Simulation summary

Formula & System & Theory & Remark & Calculated mean energy of the lowest Ti d level in the gap (above the valence band edge) [eV] & Calculated bottom of the lowest Ti d level in the gap (above the valence band edge) [eV] & Calculated top of the lowest Ti d level in the gap (above the valence band edge) [eV] & Filling of the lowest Ti d level in the gap [%] & Share on Ti of the lowest Ti d level in the gap [%] \\
\hline
4H-SiC (P63mc) with Ti on 2.78% of the C sites (1.3×10²¹ cm⁻³) & periodic array of neutral dopants, site beside 4 Si (quasi-cubic), at the undoped r2SCAN lattice, site symmetry m, no spin-orbit coupling & HSE06 on r2SCAN geometries & not checked against measurements & 1.21 & 1.00 & 1.47 & 100 & 45 \\